First-principles data

Formula	Symmetry	Case	Method	Remark	Result
SnSi4C5	P3m1	neutral Si vacancy (site 2 of 4), 30-atom cell	r²SCAN	doubtful: the moment doesn't fit the electron count, so bands are partly filled on this k-mesh	total spin magnetic moment of the cell 2.84 Bohr magnetons; largest local spin magnetic moment μ_spin 0.234 Bohr magnetons
InGa3As4	P-43m	neutral As interstitial, 32-atom cell	PBEsol	doubtful: the moment doesn't fit the electron count, so bands are partly filled on this k-mesh	total spin magnetic moment of the cell 0.852 Bohr magnetons; largest local spin magnetic moment μ_spin 0.106 Bohr magnetons
Ga₂InN₃	No. 156	point defect V_N⁰ (site 3 of 6), supercell of 36 atoms	PBE	doubtful	total spin magnetic moment of the cell 0.124 Bohr magnetons; largest local spin magnetic moment μ_spin 0.013 Bohr magnetons
AlN₆Sc₂Y₃	No. 10	point defect V_Y⁰ (site 1 of 2), supercell of 24 atoms	PBEsol	doubtful: the moment doesn't fit the electron count, so bands are partly filled on this k-mesh	total spin magnetic moment of the cell 2.114 Bohr magnetons; largest local spin magnetic moment μ_spin 0.321 Bohr magnetons
InGaO3	R32	neutral In vacancy, 40-atom cell	PBE	-	total spin magnetic moment of the cell 3 Bohr magnetons; largest local spin magnetic moment μ_spin 0.499 Bohr magnetons
alpha-H₂LiN	No. 82	point defect V_Li⁰ (13-fold site), supercell of 32 atoms	PBEsol	-	total spin magnetic moment of the cell 1 Bohr magnetons
α-boron suboxide	-	point defect N_O, with 25% nitrogen	LDA	doubtful: the moment doesn't fit the electron count, so bands are partly filled on this k-mesh	total spin magnetic moment of the cell 0.888 Bohr magnetons; largest local spin magnetic moment μ_spin 0.363 Bohr magnetons
CdI2-type magnesium bromide	-	point defect Se_Br, -0.5% biaxial strain in the (0001) plane, 1/18 doping	vdW-DF-cx	-	total spin magnetic moment of the cell 1 Bohr magnetons; largest local spin magnetic moment μ_spin 0.686 Bohr magnetons
Al5GaN6	P31m	Cd substituting for Al (site 2 of 2), 6.67% Cd	PBE+D3	doubtful	total spin magnetic moment of the cell 0.997 Bohr magnetons
wurtzite MgTe	P63mc	neutral Mg-on-Te antisite, under -0.5% of biaxial strain in the (0001) plane, 36-atom cell	PBE	-	total spin magnetic moment of the cell 1.997 Bohr magnetons; largest local spin magnetic moment μ_spin 0.078 Bohr magnetons
AlGa₂O₆Sc	No. 146	point defect Cd_Ga (site 2 of 2), 1 in every 8 substituted	r²SCAN	doubtful	total spin magnetic moment of the cell 1 Bohr magnetons
NaPSn	No. 36	point defect S_P, +1% biaxial strain in the (101̄0) plane (indexed on the ordered cell), 1 in 8	SCAN	doubtful: the moment doesn't fit the electron count, so bands are partly filled on this k-mesh	total spin magnetic moment of the cell 0.555 Bohr magnetons; largest local spin magnetic moment μ_spin 0.067 Bohr magnetons
ordered MgS₀.₅Se₀.₅	No. 156	point defect As_S (site 1 of 2), 1 in every 8 substituted	r²SCAN	-	total spin magnetic moment of the cell 1.001 Bohr magnetons; largest local spin magnetic moment μ_spin 0.324 Bohr magnetons
HfSiO₄ (hafnium silicate)	No. 187	point defect P_O (next to 1 Si), 1 in every 24 substituted	PBEsol	-	total spin magnetic moment of the cell 1 Bohr magnetons; largest local spin magnetic moment μ_spin 0.321 Bohr magnetons
Nb₂O₁₀TaV	No. 6	point defect N_O (site 3 of 10), with 5% nitrogen	PBE	-	total spin magnetic moment of the cell 0.943 Bohr magnetons; largest local spin magnetic moment μ_spin 0.680 Bohr magnetons
calcite-type aluminum orthoborate	-	Zn incorporated on the B sublattice, site fraction 1/8	r²SCAN	-	total spin magnetic moment of the cell 1 Bohr magnetons; largest local spin magnetic moment μ_spin 0.183 Bohr magnetons
K2NiF4-type strontium orthotitanate	-	point defect Bi_Ti, 1 in every 5 substituted	PBEsol	-	total spin magnetic moment of the cell 0.999 Bohr magnetons; largest local spin magnetic moment μ_spin 0.209 Bohr magnetons
ordered GaSe₀.₅S₀.₅	No. 156	point defect Ge_Ga (site 4 of 4), 1 in every 16 substituted	PBE+D3	doubtful: the moment doesn't fit the electron count, so bands are partly filled on this k-mesh	total spin magnetic moment of the cell 0.554 Bohr magnetons; largest local spin magnetic moment μ_spin 0.119 Bohr magnetons
Be2Al3GaO8	Pm	Cd substituting for Al (site 2 of 3), 1 in 9	RPBE	-	total spin magnetic moment of the cell 0.996 Bohr magnetons; largest local spin magnetic moment μ_spin 0.463 Bohr magnetons
alpha-mercury sulfide	-	point defect As_S, 1 in every 12 substituted	PBEsol	doubtful: the moment doesn't fit the electron count, so bands are partly filled on this k-mesh	total spin magnetic moment of the cell 0.774 Bohr magnetons; largest local spin magnetic moment μ_spin 0.161 Bohr magnetons
HgNa₄P₂	No. 166	point defect C_P, 1 in every 8 substituted	r²SCAN	-	total spin magnetic moment of the cell 1 Bohr magnetons; largest local spin magnetic moment μ_spin 0.468 Bohr magnetons
CuBiSCl2	Cmcm	Zr substituting for Bi, 16.7% Zr	PBE+D3(BJ)	doubtful: the moment doesn't fit the electron count, so bands are partly filled on this k-mesh	total spin magnetic moment of the cell 0.833 Bohr magnetons; largest local spin magnetic moment μ_spin 0.488 Bohr magnetons
AlAs₅Ga₃In	No. 8	point defect Gaᵢ⁰, supercell of 30 atoms	vdW-DF-cx	doubtful	total spin magnetic moment of the cell 0.166 Bohr magnetons; largest local spin magnetic moment μ_spin 0.014 Bohr magnetons
wurtzite AgBr	P63mc	Te substituting for Br, 1 in 24	PBE+D3	-	total spin magnetic moment of the cell 0.918 Bohr magnetons; largest local spin magnetic moment μ_spin 0.343 Bohr magnetons
BN (boron nitride)	No. 187	point defect Sn_B (site 1 of 2), 1 in every 18 substituted	rev-vdW-DF2	-	total spin magnetic moment of the cell 1 Bohr magnetons; largest local spin magnetic moment μ_spin 0.316 Bohr magnetons
I₄MgPb	No. 164	point defect V_Pb⁰, supercell of 24 atoms	PBE+D3	doubtful	total spin magnetic moment of the cell 0.148 Bohr magnetons; largest local spin magnetic moment μ_spin 0.013 Bohr magnetons
Ta2O5	Cmmm	N substituting for O (site 3 of 3), 20% N	AM05	doubtful	total spin magnetic moment of the cell 0.143 Bohr magnetons; largest local spin magnetic moment μ_spin 0.073 Bohr magnetons
ordered In₀.₃₇₅Al₀.₆₂₅P	No. 8	point defect Hg_Al (site 4 of 5), 1 in every 10 substituted	r²SCAN	doubtful	total spin magnetic moment of the cell 0.333 Bohr magnetons; largest local spin magnetic moment μ_spin 0.090 Bohr magnetons
4H-SiC	P63mc	N substituting for C (site 2 of 2), 1 in 16	LDA	doubtful	total spin magnetic moment of the cell 0.125 Bohr magnetons; largest local spin magnetic moment μ_spin 0.007 Bohr magnetons
zinc aluminate spinel	No. 227	point defect V_Zn⁰, supercell of 28 atoms	r²SCAN	-	total spin magnetic moment of the cell 2 Bohr magnetons; largest local spin magnetic moment μ_spin 0.407 Bohr magnetons
Mo₂S₂SeTe	No. 156	point defect As_Se (site 1 of 2), 1 in every 6 substituted	LDA	doubtful	total spin magnetic moment of the cell 0.000 Bohr magnetons; largest local spin magnetic moment μ_spin 0.000 Bohr magnetons
Cs₂Cu₂Se₄Ti	No. 132	point defect Pt_Cu, 1 in every 8 substituted	PBE	doubtful: the moment doesn't fit the electron count, so bands are partly filled on this k-mesh	total spin magnetic moment of the cell 0.778 Bohr magnetons; largest local spin magnetic moment μ_spin 0.279 Bohr magnetons